DFT results

monoclinic ZrPt3Si4 (Pm), As(Si) (site 3 of 4), substituted fraction x = 1/16 by DFT-r2SCAN -> ΔE_sub 0.2 eV
trigonal GeSi5 (P-3m1), In(Ge), substituted fraction x = 1/8 by DFT-PBEsol -> ΔE_sub 1.2 eV
triclinic Si5Ge7N16 (P1), O(N) (site 10 of 16), substituted fraction x = 1/16 by DFT-r2SCAN (remark: doubtful: it includes the strain energy of another functional's geometry) -> ΔE_sub -0.1 eV
PbSbS2Br (C2/m), As substituting for S (4-fold site), 1 in 12 by PET-OMAD-S+D3(BJ) (machine-learned potential) -> ΔE_sub 1.6 eV